Calculated properties

Crystal	Case	Functional	Remark	Result
a-InGaZnO₄ (6.9 OH/nm²)	surface In atom (bonded to 5 O, and to O of the adsorbate; 1.2 Å below the adsorbate-free surface's top heavy atom) beside the adsorbed product of the step O-ZrCl3* + H2O → O-ZrCl2(OH)* + HCl (earlier: ZrCl4 binds at O-H and loses Cl as HCl), coverage 0.86 per nm²	r2SCAN ΔSCF on r2SCAN+rVV10 geometries	its lab check passed, but had no case like this; one small patch, and a learned potential made the glass; the surface is metastable, as it has a lower form; its calibration, in a metal, may not carry over; the product may have lower forms	core-level In 3d5/2 binding energy (from the vacuum level of the adsorbate-free surface, calibrated to one measured line) 449.17 eV
fluorinated bixbyite In2O3(111), with 10.1 F per nm²	surface In atom (bonded to 3 O and 4 F; 1.9 Å below the surface's top heavy atom)	HSE06 ΔSCF on r2SCAN+rVV10 geometries	its lab check passed, but had no case like this; one of several forms of this termination; its calibration, in a metal, may not carry over	core-level In 3d5/2 binding energy (from the vacuum level, calibrated to one measured line) 451.30 eV
gaseous (cyclopentadienyl)indium (InCp)	In atom (bonded to 5 C), isolated molecule	RPBE ΔSCF on r2SCAN+rVV10 geometries	its lab check passed, but lacked some of these elements; its calibration, in a metal, may not carry over	core-level In 3d5/2 binding energy (from the vacuum level, calibrated to one measured line) 450.52 eV
clean AlN(101̄0) surface	In atom (bonded to 3 C, and to 2 N and Al of the surface) of intact adsorbed InMe3, coverage 1.08 per nm²	PBEsol ΔSCF on r2SCAN+rVV10 geometries	its lab check passed, but had no case like this; partly dissociated, with a bond stretched by over 18%; its calibration, in a metal, may not carry over; at best metastable, as a reacted form is lower	core-level In 3d5/2 binding energy (from the vacuum level of the adsorbate-free surface, calibrated to one measured line) 449.91 eV